At the HISS level, the (10-11) surface of UBi2O6 in P-3m1 (9.5 Å film) shows an E_vac − E_CBM of 3.23 eV. According to DFT-HSE06, the neutral Vac_Mo defect in MoPd2 in #139 (Pd-rich limit, 27-atom supercell) (remark: doubtful: it includes the strain energy of another functional's geometry) has a formation enthalpy of 1.42 eV.